{"compound": "orthorhombic EuRuIrGe2", "space_group": "F222", "method": "hybrid DFT (HSE06)", "net magnetization [μB/atom]": 1.40}
{"compound": "orthorhombic Nb2Sn", "space_group": "Fmmm", "method": "DFT (r2SCAN)", "atomic volume [Å^3/atom]": 19.1}